Calculated properties

compound; symmetry; theory; band centre from the valence band top (filled shells, Cl 3p) [eV]
monoclinic Tl2Zn3Cl8; C2/m, No. 12; r²SCAN+rVV10; -1.87